Calculated properties

[rev-vdW-DF2//r2SCAN+rVV10] Ge(110), with one H on each top Ge atom, after adsorbing 1.5 HCl per nm², removal of one surface atom as GeCl2(g), 1.36 nm² cell (remark: not checked against measurements; a rebuilt layer, which a real surface needn't reach; an upper bound): removal energy at the easiest site found, with any ligands taken from the surface = 2.78 eV
[rev-vdW-DF2//r2SCAN+rVV10] initially bare 4H-SiC(11-20), after adsorbing 11.2 H per nm², removal of one surface atom as SiH4(g), 1.07 nm² cell (remark: not checked against measurements; an upper bound): removal energy at the easiest site found, with any ligands taken from the surface = 7.23 eV
[r2SCAN+rVV10] I-covered Si(100) at 8.5 I atoms/nm², starting from the clean p(2×2) buckled-dimer surface, removal of one surface atom as SiI4(g), in-plane supercell area: 1.18 nm2 (remark: not checked against measurements; a rebuilt layer, which a real surface needn't reach; an upper bound): removal energy at the easiest site found, with any ligands taken from the surface = 1.56 eV
[r2SCAN+rVV10] diamond(111), with one H on each top C atom, after adsorbing 4.6 H per nm², removal of one surface atom as CH2(g), in-plane supercell area: 0.88 nm2 (remark: not checked against measurements; a rebuilt layer, which a real surface needn't reach; an upper bound): removal energy at the easiest site found, with any ligands taken from the surface = 5.70 eV
[r2SCAN+rVV10] GaN(10-10), with one F on each top Ga and one H on each top N, after adsorbing 6.1 HF per nm², removal of one surface atom as GaF3(g), 0.99 nm² cell (remark: not checked against measurements; a rebuilt layer, which a real surface needn't reach; an upper bound): removal energy at the easiest site found, with any ligands taken from the surface = 2.37 eV